Simulation summary

With PBEsol, we obtain for LaCa3S4 in Cmmm, #65 a theoretical band gap of 0.0 eV. Calculations on NbCr3C4 in Pm-3m (-1% biaxial strain in the (001) plane) with PBEsol+SOC yield a theoretical band gap of 0.0 eV. With PBEsol+SOC, we obtain for YF3 in P63/mmc, #194 a theoretical band gap of 7.4 eV. With r2SCAN+D4, we obtain for Si-II a theoretical band gap of 0.0 eV. As measured, Si (Fd-3m) has a band gap of 1.14 eV (undoped). Calculations on Ga3ZnIr4Ca2 in P-4m2, #115 with BLYP yield a theoretical band gap of 0.0 eV. With HSE06, we obtain for Zn3Hg3CdSe7 in R3m, #160 a theoretical band gap of 0.7 eV. Calculations on Be2SrNa2F8 in R-3m, #166 with DD-PBE0 yield a theoretical band gap of 13.0 eV. Calculations on LiNbO2 in P63/mmc (+3% uniaxial strain along [1-100]) with HSE06 yield a theoretical band gap of 2.1 eV. Calculations on GaAlZn8 in C2/m, #12 with r2SCAN+D4 yield a theoretical band gap of 0.0 eV. Calculations on HfBi2CaO6 in R3, #146 with HSE06 yield a theoretical band gap of 4.4 eV. With HSE06, we obtain for Ga3BN3P in Cm (at 3 GPa) (remark: doubtful) a theoretical band gap of 0.5 eV. Calculations on C16H6F4N2O2 in P21/c (at 6 GPa) with HISS yield a theoretical band gap of 1.8 eV. With r2SCAN+SOC, we obtain for MnS in I-4m2 a theoretical band gap of 2.1 eV. Calculations on HgCN2 in P21/c, #14 (-1.5% biaxial strain in the (001) plane, other dimensions held) with HSE06 yield a theoretical band gap of 3.0 eV. Calculations on Hf2SiGe3 in C2, #5 with PBEsol yield a theoretical band gap of 0.0 eV. With HISS, we obtain for InFe7N2 in Fm-3m, #225 a theoretical band gap of 0.0 eV. With PBEsol, we obtain for Pu4SeS3 in Pm-3m, #221 (+1.6% biaxial strain in the (001) plane) a theoretical band gap of 0.0 eV. With r2SCAN, we obtain for Sn4Ag3MgBa2 in P-4m2, #115 a theoretical band gap of 0.0 eV. Calculations on GaCsTe2 in Ama2, #40 (+2.25% shear strain between [100] and [001]) with r2SCAN yield a theoretical band gap of 1.7 eV. With HSE06, we obtain for Gd2BaSe3 in C2/m, #12 (+0.8% biaxial strain in the (100) plane) a theoretical band gap of 0.0 eV. With LDA, we obtain for Al5CuAg2 in Cmmm, #65 a theoretical band gap of 0.0 eV. Calculations on Zr2Sn in P4/nmm with SCAN yield a theoretical band gap of 0.0 eV. Calculations on CdAs2 in I4122, #98 (+1% biaxial strain in the (110) plane) with HSE06 yield a theoretical band gap of 0.9 eV. In the lab, unstrained CdAs2 (tetragonal, I4122) shows a band gap of 1.0 eV. With revPBE0, we obtain for pyrochlore Pt2Lu2O7 (-3.6% biaxial strain in the (111) plane) a theoretical band gap of 4.0 eV.